* CaPd4YZn2 (space group P-6m2): DFT-PBEsol ρ(300 K) 12.1 μΩ-cm
* In2NbTi (space group P4/mmm): DFT-r2SCAN ρ(300 K) 16.1 μΩ-cm
* FeB-type TiSi (space group Pnma), +1% biaxial strain in the (001) plane, other dimensions held: DFT-PBEsol ρ(300 K) 21.0 μΩ-cm [experimental value: unstrained TiSi (Pnma): resistivity = 63 μΩ cm (298 K)]
* AlCoSi (space group F-43m): DFT-r2SCAN ρ(300 K) 17.9 μΩ-cm
* N3W2Zr (space group R32): DFT-r2SCAN ρ(300 K) 48.2 μΩ-cm
* Nb2W5 (space group R-3m): DFT-PBEsol ρ(300 K) 4.3 μΩ-cm
* AlCNbZr (space group P-3m1): DFT-PBEsol ρ(300 K) 34.4 μΩ-cm
* BaIr2P2 (space group I4/mmm): DFT-r2SCAN ρ(300 K) 38.5 μΩ-cm
* antiperovskite InLa3O: DFT-PBEsol ρ(300 K) 21.4 μΩ-cm
* AlMgScY (space group F-43m): DFT-r2SCAN ρ(300 K) 27.8 μΩ-cm
* Au3BaGa2 (space group P6/mmm): DFT-PBEsol ρ(300 K) 43.0 μΩ-cm
* Ag4CaMg2 (space group I4/mmm): DFT-PBEsol ρ(300 K) 7.8 μΩ-cm